Relaxed structures from a DFT study of N on Si's site near the interface of SiO2 on Si(001)

They can include metastable forms and reference structures, such as a clean host or a free molecule. Learned potentials proposed many of the starting structures, and made any amorphous part.

A periodic cell (H12NO172Si331, charge -2, net moment 1 μB), relaxed in HSE06:
516
Lattice="12.1738 12.1738 0 -12.1738 12.1738 0 -0.3008 0.1299 29.8115" pbc="T T T"
O 1.005 8.27 0.059
Si 9.351 11.259 0.134
O 5.982 18.291 0.139
O 1.068 20.534 0.053
Si -2.811 11.315 0.177
O 3.814 13.527 0.28
O -8.392 13.562 0.251
Si 2.54 8.802 0.482
O -1.834 10.072 0.499
Si -9.95 13.118 0.54
Si 2.543 21.168 0.455
O -1.712 22.341 0.538
Si 2.274 13.033 0.599
Si -6.989 14.402 0.58
Si -4.556 18.727 0.553
Si -0.357 19.888 0.631
Si -4.72 6.693 0.717
Si -0.432 7.671 0.667
Si 7.13 10.534 0.667
Si -5.096 10.766 0.691
Si 5.298 14.064 0.733
Si 4.499 17.749 0.658
Si -0.321 3.928 0.772
Si -0.262 16.069 0.771
Si -2.662 3.334 0.934
O 9.797 12.555 0.975
Si -2.62 15.459 0.955
Si 4.03 4.256 1.072
O -2.194 12.459 1.125
N 4.364 5.738 1.663
Si 2.354 10.901 1.743
Si -9.827 11.023 1.709
Si 7.233 8.513 1.891
Si -4.989 8.707 1.938
Si -1.275 9.444 1.928
Si -6.112 12.529 1.936
Si 3.552 19.534 1.864
Si -1.238 21.614 1.943
Si 1.011 2.407 1.959
Si -0.078 5.882 2.036
Si 3.624 7.184 1.964
Si 6.108 12.222 1.954
Si 1.123 14.587 1.981
Si -0.05 18.057 1.992
Si -3.788 5.024 2.081
Si 4.827 15.914 2.072
Si -3.698 17.185 2.067
Si 9.588 13.591 2.226
Si -2.48 13.591 2.279
Si 2.886 3.259 3.07
Si -7.986 11.66 3.143
Si 0.5 10.437 3.184
Si 4.174 11.563 3.189
Si 0.537 22.604 3.182
Si 1.732 6.72 3.321
Si -6.83 8.058 3.265
Si 5.369 8.076 3.271
Si -3.14 9.126 3.347
Si 9.037 9.083 3.313
Si 2.926 15.324 3.326
Si -5.53 16.522 3.343
Si 1.779 18.833 3.275
Si -1.938 5.575 3.417
Si 6.625 16.483 3.435
Si -1.881 17.731 3.425
Si -0.668 1.767 3.451
Si -4.374 12.929 3.457
Si 7.773 12.855 3.462
Si -0.573 13.988 3.509
Si -8.645 13.542 4.448
Si 5.975 6.2 4.605
Si 1.087 8.596 4.59
Si -7.421 9.874 4.618
Si 3.551 13.411 4.579
Si 1.135 20.739 4.558
Si -1.31 3.684 4.7
Si 2.353 4.916 4.653
Si -6.183 6.213 4.66
Si 4.779 9.834 4.671
Si -3.744 11.004 4.669
Si 8.452 10.952 4.672
Si -0.049 12.122 4.748
Si -1.266 15.882 4.739
Si 2.373 17.105 4.732
Si -0.051 24.299 4.729
Si -2.534 7.373 4.777
Si -4.978 14.745 4.765
Si 7.198 14.67 4.801
Si -2.517 19.528 4.764
Si 0.535 4.318 6.019
Si 4.184 5.537 5.992
Si -9.234 9.198 5.968
Si 2.931 9.178 5.98
Si -5.584 10.402 6.013
Si 6.611 10.393 6.041
Si 1.785 12.795 6.033
Si -10.373 12.859 5.96
Si 5.33 14.027 6.038
Si -6.86 14.063 5.966
Si 4.202 17.73 6.05
Si -4.385 18.908 6.04
Si -0.651 20.162 6.025
Si -3.115 3.087 6.088
Si -4.377 6.756 6.076
Si -0.675 8.007 6.051
Si -1.926 11.585 6.056
Si 10.263 11.564 6.052
Si -3.113 15.285 6.081
Si 0.545 16.498 6.08
Si -9.816 11.027 7.342
Si -6.207 12.248 7.344
Si 1.137 2.48 7.356
Si -3.748 4.918 7.42
Si -0.075 6.144 7.373
Si 3.56 7.353 7.354
Si -4.978 8.588 7.411
Si 7.208 8.56 7.404
Si -1.318 9.787 7.437
Si 2.362 10.979 7.392
Si 5.995 12.218 7.396
Si -2.515 13.435 7.395
Si 9.668 13.413 7.399
Si 1.152 14.639 7.385
Si -7.405 15.881 7.356
Si 4.776 15.873 7.39
Si -3.743 17.105 7.417
Si -0.067 18.333 7.401
Si 3.567 19.563 7.377
Si -1.294 21.943 7.424
Si -0.679 1.874 8.735
Si 2.956 3.099 8.722
Si -1.899 5.534 8.742
Si 1.748 6.737 8.732
Si 5.381 7.942 8.75
Si -8.005 11.605 8.726
Si -4.368 12.84 8.716
Si 7.828 12.831 8.745
Si -0.685 14.048 8.743
Si -5.582 16.464 8.743
Si 1.757 18.928 8.749
Si 0.54 22.603 8.736
Si -6.788 7.959 8.769
Si -3.147 9.166 8.782
Si 0.525 10.413 8.758
Si 4.176 11.588 8.754
Si 2.962 15.265 8.751
Si 6.6 16.462 8.764
Si -1.901 17.713 8.751
Si -3.133 21.325 8.771
Si -0.077 0.072 10.109
Si -1.278 3.705 10.101
Si 2.367 4.912 10.098
Si -2.541 7.316 10.126
Si 1.118 8.558 10.079
Si -7.395 9.795 10.101
Si 4.784 9.768 10.106
Si -3.757 11.025 10.091
Si 8.434 11.005 10.098
Si -0.08 12.244 10.115
Si -8.616 13.442 10.079
Si 3.566 13.431 10.097
Si 7.235 14.649 10.12
Si -4.95 14.654 10.102
Si -1.279 15.882 10.104
Si 2.371 17.092 10.109
Si -6.192 18.278 10.122
Si 5.984 18.284 10.131
Si -2.536 19.492 10.136
Si 1.126 20.755 10.079
Si -0.699 7.935 11.446
Si 2.944 9.144 11.429
Si -9.225 9.159 11.432
Si -1.925 11.639 11.444
Si 10.259 11.637 11.45
Si -6.787 14.034 11.437
Si 5.395 14.027 11.449
Si -0.691 20.12 11.445
Si -3.109 3.115 11.466
Si 0.567 4.285 11.463
Si 4.164 5.504 11.508
Si -4.358 6.686 11.503
Si -5.573 10.415 11.453
Si 6.607 10.4 11.454
Si 1.743 12.846 11.477
Si -10.429 12.85 11.472
Si -3.118 15.288 11.457
Si 0.567 16.462 11.467
Si 4.168 17.68 11.516
Si -4.363 18.858 11.499
Si -0.038 6.11 12.797
Si 3.526 7.353 12.841
Si -4.988 8.562 12.771
Si 7.186 8.553 12.778
Si -1.347 9.776 12.751
Si -9.844 10.976 12.759
Si 2.328 10.966 12.755
Si -6.182 12.239 12.821
Si 5.996 12.226 12.824
Si -2.501 13.48 12.809
Si 9.678 13.48 12.818
Si -7.374 15.823 12.841
Si 4.804 15.82 12.845
Si -0.035 18.291 12.795
Si 3.53 19.536 12.839
Si -1.341 21.953 12.76
Si 1.183 2.493 12.886
Si -3.73 4.872 12.917
Si 1.185 14.667 12.886
Si -3.734 17.045 12.911
Si -6.8 7.988 14.147
Si -3.186 9.207 14.104
Si 8.99 9.204 14.106
Si 0.498 10.321 14.075
Si -8.035 11.564 14.12
Si 4.135 11.554 14.119
Si 0.502 22.504 14.081
Si -0.679 1.908 14.207
Si -1.818 5.517 14.179
Si 1.733 6.699 14.237
Si 5.369 7.98 14.151
Si -4.348 12.929 14.155
Si 7.827 12.924 14.159
Si -0.681 14.074 14.195
Si -1.819 17.692 14.172
Si 1.737 18.877 14.233
Si -9.127 15.192 14.282
Si 3.051 15.189 14.283
Si -5.603 16.403 14.274
Si 6.575 16.401 14.276
Si -2.455 7.411 15.42
Si -3.802 11.071 15.426
Si 8.371 11.066 15.429
Si -0.101 12.147 15.403
Si -2.457 19.582 15.422
Si -0.1 24.329 15.412
Si -6.198 6.173 15.474
Si 1.052 8.544 15.549
Si -7.396 9.791 15.529
Si 4.766 9.782 15.531
Si -6.204 18.342 15.484
Si 1.057 20.721 15.547
Si -1.252 3.719 15.634
Si 2.496 4.897 15.595
Si -8.584 13.278 15.621
Si 3.588 13.27 15.62
Si -1.251 15.884 15.614
Si 2.503 17.075 15.589
Si -5.03 14.57 15.742
Si 7.14 14.564 15.747
Si -4.231 6.601 16.634
Si -4.235 18.773 16.639
Si -1.887 11.426 16.712
Si 10.286 11.428 16.714
Si 2.835 9.341 16.817
Si -9.331 9.35 16.803
Si -5.73 10.926 16.764
Si 6.435 10.919 16.756
Si -10.395 12.269 16.796
Si 1.774 12.262 16.791
Si -3.293 3.563 16.877
Si 0.685 4.315 16.931
Si -0.919 8.451 16.878
Si -3.284 15.737 16.869
Si 0.684 16.481 16.906
Si -0.917 20.628 16.872
Si 4.301 5.568 17.01
Si -6.64 13.215 16.994
Si 5.53 13.203 16.998
Si 4.31 17.752 17
O -3.885 5.074 17.108
O -3.876 17.247 17.108
O -1.432 9.947 17.246
O -1.428 22.124 17.243
O -9.843 10.815 17.303
O 2.327 10.811 17.312
O 0.414 5.753 17.64
O 0.374 17.926 17.583
H -7.385 16.508 17.694
H 4.798 16.524 17.694
O -4.322 7.631 17.896
H -2.128 12.308 17.883
H 10.042 12.307 17.888
O -4.336 19.801 17.902
O 3.097 20.595 18.144
O 1.063 3.318 18.169
O 3.077 8.404 18.155
O 6.859 10.146 18.153
O -5.288 10.155 18.16
O -10.901 12.916 18.201
O 1.253 12.923 18.185
O 1.069 15.504 18.157
O -2.969 3.117 18.42
O -0.82 7.827 18.385
O -2.942 15.287 18.406
O -0.819 20.004 18.379
Si 4.164 19.472 18.646
Si 4.14 7.278 18.668
Si -5.131 8.679 18.809
Si 7.013 8.672 18.806
Si -0.467 18.504 18.829
Si -0.468 6.334 18.857
Si 1.59 2.071 19.042
O -1.812 5.463 18.989
O -6.618 8.069 18.966
O 5.533 8.051 18.966
Si 1.586 14.248 19.026
O -1.813 17.647 19.004
Si -7.566 13.491 19.209
Si 4.601 13.471 19.217
O -8.975 14.339 19.247
O 3.195 14.32 19.23
Si -2.514 4.145 19.594
Si -2.512 16.318 19.588
O -7.856 11.996 19.81
O 4.322 11.986 19.846
O 0.44 18.472 20.144
O 3.735 18.883 20.122
O 0.383 6.312 20.21
O 3.721 6.694 20.153
O -4.315 8.821 20.194
O 7.806 8.831 20.198
O -6.537 14.261 20.195
O 5.615 14.267 20.199
O 0.775 1.962 20.436
O 0.783 14.149 20.426
O -3.786 16.787 20.431
O -1.418 3.391 20.469
O -3.765 4.636 20.46
O -1.418 15.571 20.473
H -10.044 10.993 20.613
H 2.156 10.954 20.662
O -6.117 17.855 20.813
O 6.088 17.905 20.805
H 2.427 20.117 21.044
H 2.408 7.929 21.081
O 8.682 11.145 21.131
Si -8.715 11.388 21.071
Si 3.484 11.361 21.115
O -1.575 13.037 21.131
O 10.577 13.034 21.144
O -4.172 13.597 21.107
O 7.995 13.641 21.082
Si -0.646 2.182 21.174
O -3.421 11.12 21.151
Si -0.635 14.365 21.169
Si 4.703 6.324 21.418
Si 4.713 18.525 21.388
Si -4.906 4.913 21.541
Si -4.038 9.679 21.539
Si 8.113 9.687 21.534
Si -5.62 14.164 21.524
Si 6.543 14.183 21.518
Si -4.909 17.063 21.534
Si 0.556 19.117 21.617
Si 0.526 6.965 21.678
O 1.694 8.074 21.708
O -7.965 10.112 21.72
Si -3.04 12.591 21.671
Si 9.096 12.606 21.658
O 1.716 20.233 21.68
O 4.244 10.093 21.768
O -0.845 19.812 21.978
O -0.865 7.675 22.057
O -5.441 15.653 22.119
O 6.708 15.678 22.106
O -7.132 7.698 22.202
O 5.064 7.669 22.217
O -8.832 12.547 22.196
O 3.363 12.514 22.246
O -5.452 9.801 22.294
O 4.022 17.393 22.305
O 4.017 5.228 22.38
O 6.743 9.766 22.371
O -2.993 9.009 22.55
O -2.946 21.198 22.465
Si -6.934 9.252 22.602
O -6.319 13.221 22.648
O 0.818 17.881 22.621
O -0.401 2.654 22.699
O 0.791 5.746 22.699
Si 5.255 9.211 22.657
O 5.874 13.232 22.654
O -0.384 14.824 22.696
O -4.419 5.804 22.8
O -4.401 17.97 22.769
O -2.247 4.526 23.21
Si -7.843 13.303 23.222
Si 4.357 13.291 23.249
O 3.934 14.841 23.197
O -8.25 14.855 23.202
O -2.216 16.702 23.188
Si -1.764 20.381 23.163
Si -1.79 8.214 23.25
O -3.089 12.684 23.284
O 9.007 12.697 23.269
Si 3.863 4.221 23.645
Si 3.894 16.395 23.576
Si -1.184 3.488 23.844
Si -1.159 15.674 23.838
Si -3.234 5.614 23.887
Si -3.212 17.794 23.857
O -2.413 19.18 24.027
O -2.436 6.995 24.099
Si 1.066 5.301 24.221
O -7.156 9.414 24.201
Si 1.102 17.484 24.152
O -0.853 21.265 24.167
O 2.414 4.449 24.292
O -0.882 9.085 24.27
O 5.003 9.318 24.254
O 2.461 16.648 24.251
O 11.28 12.34 24.417
O -0.811 12.388 24.474
Si -2.26 13.08 24.607
Si 9.851 13.068 24.588
O -2.052 2.476 24.742
O -0.129 4.327 24.722
O -7.951 12.591 24.675
O 4.272 12.605 24.72
O -0.08 16.516 24.695
O 5.049 16.702 24.669
O -2.018 14.667 24.754
O -7.213 16.663 24.795
O -10.493 11.926 24.924
O 1.738 11.964 24.988
O 1.214 18.825 25.022
O 1.181 6.6 25.146
O 4.828 19.23 25.157
O -3.779 5.1 25.306
O 4.692 6.997 25.332
O -3.736 17.294 25.275
Si -6.712 8.507 25.475
Si 5.419 8.426 25.556
O -5.09 8.52 25.635
Si -11.973 12.066 25.562
Si 0.264 12.114 25.635
O 7.046 8.418 25.689
Si -9.117 12.227 25.74
Si 3.117 12.239 25.804
Si -1.004 21.473 25.777
Si -0.953 9.313 25.885
O -3.017 12.569 25.91
O 9.086 12.602 25.903
Si 4.946 17.788 25.867
Si 4.91 5.548 26.032
O -2.599 21.536 25.986
O -2.543 9.371 26.155
O -0.256 22.839 26.25
O -0.205 10.7 26.308
O 0.257 1.193 26.546
Si 1.132 19.505 26.484
Si 1.169 7.299 26.601
O 2.293 8.46 26.612
Si 8.095 9.238 26.626
O 0.358 13.434 26.609
O -0.308 20.242 26.578
O 2.27 20.648 26.583
O -0.262 8.082 26.695
Si -4.067 9.265 26.662
O -8.884 10.959 26.702
O -9.323 13.505 26.707
O -5.837 17.888 26.717
Si -4.431 5.062 26.78
O 7.485 10.738 26.771
O 3.303 10.966 26.769
O 2.943 13.529 26.774
Si -4.344 17.312 26.782
O 3.674 17.393 26.757
O 6.276 17.906 26.76
O -7.342 8.974 26.891
O -4.644 10.763 26.858
O 3.734 5.098 27.046
O 4.842 8.994 26.955
Si -3.84 12.124 27.208
Si 8.293 12.073 27.188
O 7.43 15.715 27.2
O -4.537 15.782 27.232
Si -8.837 9.46 27.287
Si 3.341 9.452 27.34
O 1.587 3.473 27.426
Si -10.691 14.027 27.413
Si 1.592 14.052 27.509
O 1.373 18.318 27.576
O 1.449 6.131 27.711
O -4.848 13.27 27.678
O 1.791 15.675 27.66
O -3.315 18.177 27.682
O -3.467 5.865 27.806
O 7.303 13.203 27.76
Si 2.491 17.149 27.825
Si 2.409 4.802 27.942
O -4.008 8.457 28.052
O -3.87 20.727 28.06
O 9.32 11.692 28.369
O -2.833 11.811 28.43
Si -4.867 14.727 28.393
Si 7.274 14.675 28.423
Si -3.43 7.151 28.832
Si -3.255 19.394 28.8
O -9.086 9.414 28.882
O 3.035 9.386 28.92
O 1.299 13.338 28.931
O -10.929 13.366 28.87
O -6.331 14.758 29.079
H -0.256 4.295 29.164
H 6.049 10.505 29.223
H -6.133 10.633 29.237
O 5.875 14.727 29.25
H -0.147 16.422 29.176
O -1.682 19.682 29.206
O -1.898 7.414 29.347
O 3.187 17.362 29.273
O 8.52 15.029 29.375
O 2.777 4.508 29.487
O -3.677 14.912 29.463
O -5.939 18.118 29.516
